Computed values

Crystal & Space group & System & Method & Remark & Result \\
\hline
Nb2Mo2Se5Te3 & Pm & - & LDA & - & DOS near E_F (about ±0.4 eV) 0.413 states/eV per atom \\
Hf3Ti2MoN6 & Pm & -1.6% (010) biaxial strain & optB88-vdW & - & DOS near E_F (about ±0.4 eV) 0.393 states/eV per atom \\
BaSr2Nb3O9 & P4/mmm & +0.8% (110) biaxial strain & r²SCAN & doubtful & DOS near E_F (about ±0.4 eV) 0.244 states/eV per atom; E(ε) − E(0) 1.409 meV per atom \\
ordered Nb0.5Ta0.5Al5 & R-3 & - & r²SCAN & - & DOS near E_F (about ±0.4 eV) 0.280 states/eV per atom \\
In3N2Sb & P3m1 & - & PBE+D2 & - & DOS near E_F (about ±0.4 eV) 0.239 states/eV per atom \\
ZrVP & Pnma & -1.5% biaxial strain in the (100) plane, other dimensions held & PBEsol & - & DOS near E_F (about ±0.4 eV) 0.486 states/eV per atom; E(ε) − E(0) 10.20 meV per atom; mean in-plane stress σ_∥ (positive = tensile) -7.131 GPa \\
Si & Pm-3m & - & r²SCAN & - & DOS near E_F (about ±0.4 eV) 0.415 states/eV per atom \\
Ca3Cu2FeO6 & P4/mmm & +0.5% biaxial strain in the (001) plane & PBEsol & - & DOS near E_F (about ±0.4 eV) 0.310 states/eV per atom; electron spin polarization in an energy window around E_F -44.54 %; largest local magnetic moment (spin contribution) 2.804 Bohr magnetons; E(ε) − E(0) 0.599 meV per atom; mean in-plane stress σ_∥ (positive = tensile) 2.141 GPa \\
HfNbV2O8 & P2/m & (001) plane strained biaxially by +4.5%, remaining dimensions unchanged & LDA & - & DOS near E_F (about ±0.4 eV) 0.550 states/eV per atom; electron spin polarization in an energy window around E_F 91.03 %; largest local magnetic moment (spin contribution) 1.393 Bohr magnetons; E(ε) − E(0) 65.32 meV per atom; mean in-plane stress σ_∥ (positive = tensile) 20.51 GPa \\
Ag5In & Pmm2 & - & LDA & - & DOS near E_F (about ±0.4 eV) 0.273 states/eV per atom \\
NbV3O8 & Cmmm & - & r²SCAN & - & DOS near E_F (about ±0.4 eV) 0.376 states/eV per atom; electron spin polarization in an energy window around E_F 99.66 %; largest local magnetic moment (spin contribution) 1.394 Bohr magnetons \\
Ba2La2CuO6 & I4/mmm & - & PBEsol & doubtful & DOS near E_F (about ±0.4 eV) 0.098 states/eV per atom \\